free pair of neutral krypton and gold atoms, positive sign corresponds to δ+ on Au, lowest electronic state obtained by scalar-relativistic r2SCAN -> dipole moment (1.4 Å apart) -2.12 D, dipole moment (1.5 Å apart) -2.29 D, dipole moment (1.6 Å apart) -2.47 D, dipole moment (1.8 Å apart) -2.74 D, dipole moment (2 Å apart) -2.81 D, dipole moment (2.2 Å apart) -2.68 D
amorphous oxide of In and Ga in the atomic ratio 1:5, O atom (bonded to 2 In and 1 Ga; 2.92 Å from the defect) at an O vacancy (charge 0; the missing O was bonded to 2 In and 2 Ga; nearest metals In at 2.0 Å, In at 2.0 Å, Ga at 2.1 Å, Ga at 2.5 Å and Ga at 3.1 Å) by DFT-r2SCAN (remark: such values missed their lab check; a learned potential made the glass) -> quadrupole coupling C_Q of ¹⁷O 5.14 MHz, field-gradient asymmetry η 0.80